Computed values

Crystal & Case & Functional & Remark & Bader charge of Bi at its equilibrium site [e] & V_Bader(Bi) at the energy minimum [Å^3] & Bi magnetic moment at the energy minimum [μ_B] & Shortest interatomic distance from Bi after relaxation [angstrom] \\
\hline
an extra Bi atom in amorphous Mo2C & relaxed from the largest voids, mean over sites & DFT-r2SCAN & a learned potential made the glass & -0.17 & 21.5 & 0 & 2.62 \\